* Ni9In7Ga2 (space group P6/mmm): r²SCAN intrinsic resistivity at 300 K 10.4 μΩ-cm
* Mg3Au4Zn (space group P4/mmm): r²SCAN intrinsic resistivity at 300 K 8.2 μΩ-cm
* cubic Sc₆Ti₂N₇ (space group Fm3̄m, cubic): r²SCAN intrinsic resistivity at 300 K 30.9 μΩ-cm
* cubic PbW₄O₁₂ (space group Im3̄m, cubic): r²SCAN intrinsic resistivity at 300 K 14.6 μΩ-cm
* trigonal Ti₄VB₄C₃ (space group P3̄m1, trigonal): r²SCAN intrinsic resistivity at 300 K 20.8 μΩ-cm
* tetragonal LiInGa₂ (space group P4/mmm, tetragonal): r²SCAN intrinsic resistivity at 300 K 10.4 μΩ-cm
* orthorhombic Ta₂MoCN₂ (space group Amm2, orthorhombic): r²SCAN intrinsic resistivity at 300 K 30.7 μΩ-cm
* hexagonal Hf₃Ti₂SnB₈ (space group P6̄m2, hexagonal): r²SCAN intrinsic resistivity at 300 K 10.4 μΩ-cm
* Ni3PtZn4 (space group I4/mmm): r²SCAN intrinsic resistivity at 300 K 4.2 μΩ-cm
* Tb2ScNi6Al9 (space group P6/mmm): r²SCAN intrinsic resistivity at 300 K 21.6 μΩ-cm
* hexagonal Zr₄BeB₇ (space group P6̄m2, hexagonal): GGA-PBEsol intrinsic resistivity at 300 K 9.5 μΩ-cm
* Mg2HfIr2Ag (space group P4/mmm): GGA-PBEsol intrinsic resistivity at 300 K 8.9 μΩ-cm
* CaPt2AuB (space group P4/nmm): r²SCAN intrinsic resistivity at 300 K 24.3 μΩ-cm
* rhombohedral Sc₆ZrN₇ (space group R3̄m, rhombohedral): r²SCAN intrinsic resistivity at 300 K 26.0 μΩ-cm
* Pd2Ag11Zn7 (space group P4/mmm): r²SCAN intrinsic resistivity at 300 K 8.4 μΩ-cm
* InBi (space group P4/nmm): r²SCAN intrinsic resistivity at 300 K 49.0 μΩ-cm; vs experiment: resistivity = 100 μΩ cm